gas-phase dissociative ionization e⁻ + YCl3(NCMe) → YCl3 + MeCN⁺ + 2 e⁻, NCMe: acetonitrile by PBE0-D3(BJ)//ωB97X-D3(BJ) (remark: not checked against measurements) => reaction threshold energy from thermochemistry at 0 K 13.12 eV
bare W(110), reaction AlMe2(OiPr) → AlC4H10O* + CH3* (AlMe2(OiPr) = isopropoxodimethylaluminium) at a full inhibitor layer of butanethiol (bound by BuSH → C4H9* + S* + ½ H2; 2.7 per nm²), 1.48 nm² cell, gas at 10 Pa by transition-state theory on optB88-vdW//r²SCAN+rVV10 (remark: not checked against measurements; from a constrained structure, not a true saddle; the inhibitors move aside, over an unknown barrier; the product can fall back, so it assumes a further step that takes 1 s; the top may be a constrained point on the way into the layer; with estimated vibrations) => log10(r_net / s⁻¹) per site at 150 °C, competing reactions neglected 0.8, log10(r_net / s⁻¹) per site at 250 °C, competing reactions neglected -0.6, log10(r_net / s⁻¹) per site at 350 °C, competing reactions neglected -3.0